Computed values

| crystal | space group | functional | remark | energy of formation [eV per atom] |
|---|---|---|---|---|
| L12 TaRh3 | Pm-3m | PET-OMat-S (machine-learned potential) | - | -0.61 |
| CaTiB4 | P6/mmm | HSE | - | -0.62 |
| MoNiSi2 | Cm | GGA-PBEsol | - | -0.38 |
| Y8Ru2CoNi | P422 | HSE | - | -0.22 |
| GaBr2I | P63/mmc | AM05 | - | -0.33 |
| KNaYScSe4 | P2/m | AM05 | doubtful: it includes the strain energy of another functional's geometry | -1.61 |
| HfW2AlN4 | P3m1 | r²SCAN | - | -0.70 |
| AgGaCl3Br | P1 | r²SCAN | - | -1.08 |
| ZrSnO4 | P212121 | N12 | doubtful: it includes the strain energy of another functional's geometry | -2.48 |
| LaYRu2Co2B4 | C222 | optPBE-vdW | - | -0.50 |
| BaInCu2 | R3m | r²SCAN | - | -0.17 |
| RbNaIn2Si2 | P4mm | PET-MAD-S 1.6 (machine-learned potential) | - | -0.01 |
| CaLaRhNi | Amm2 | DFT-LDA | - | -0.40 |
| Ti3RhPt2 | P4/mmm | r²SCAN | - | -0.90 |
| Cd3Hg2S4Se | R3m | r²SCAN | - | -0.57 |
| ZrTi2Pd3Zn6 | Imm2 | SevenNet-0 (machine-learned potential) | - | -0.44 |